Simulation summary

rhombohedral S3Se2TeZn6 in R3m, +1.5% [0001]/[1-100] shear strain; HSE06; average nearest-neighbour interatomic distance: 2.400 Å; shortest Zn–neighbor distance in the first coordination shell: 2.333 Å; d_max from Zn to its first coordination shell: 2.655 Å
hexagonal Al6Ge2Mn in P-62m; MACE-MPA-0 (machine-learned potential); average volume per atom: 16 Å³ per atom
trigonal Ba2PbTe3 in P-3m1; PBEsol; elastic-constant Debye temperature T_D: 171.7 K
monoclinic AgCu2 in C2/m; EAM (force field); average volume per atom: 14 Å³ per atom
tetragonal CaH4K2 in I4/mmm; PBEsol; stiffness matrix element C33: 43.16 GPa; stiffness matrix element C44: 12.91 GPa; Poisson's ratio from the Hill-averaged bulk and shear moduli: 0.217; polycrystalline longitudinal sound velocity: 5.176 km/s; v_t (polycrystal): 3.112 km/s; elastic-constant Debye temperature T_D: 384.8 K
tetragonal Al2CoCuPt2Ti2 in P-4m2, +3% [001]/[100] shear strain; r²SCAN (remark: not the ground state); net spin moment: 0.3 Bohr magnetons per atom
tetragonal Ta7Ti in P4/mmm, -1% uniaxial strain parallel to [001]; PBEsol; DOS near E_F (about ±0.2 eV): 1.515 states/eV per atom; strain energy: 0.920 meV atom⁻¹; uniaxial stress (+ tensile, − compressive): -1.657 GPa
Cu2ZnGaTe4 in I-4, +1% uniaxial strain along [100], other dimensions held; r²SCAN; calculated E_gap: 0.0 eV